Computed values

EuAg3MgIr3(SO4)8 (C2/m)
functional: HSEsol
theoretical least direct gap: 2.16 eV
density: 5.12 g/cm³
energy above competing phases: 14 meV/atom

Al3SbTe3 (P21)
functional: r²SCAN+rVV10
volume: 31.1 Å³/atom